First-principles data

Mg$_2$ScCu (space group P4mm) was studied in PBEsol, where its D(E) averaged from about 0.2 eV below to about 0.2 eV above E$_F$ equals 0.585 states/eV per atom, its G$_{VRH}$ equals 32.65 GPa, its E$_{Hill}$ equals 81.45 GPa, its C11 equals 95.23 GPa, its C12 equals 28.48 GPa and its C13 equals 42.67 GPa.